When CoPtCu₂ (P4mm) is calculated with PBEsol, the Drude plasma energy (along c) is 5.232 eV, the resistivity times mean free path, ρλ (mean over directions) is 9.857 10⁻¹⁶ Ω m², the resistivity times mean free path, ρλ (in the basal plane) is 8.847 10⁻¹⁶ Ω m² and the resistivity times mean free path, ρλ (along c) is 12.77 10⁻¹⁶ Ω m².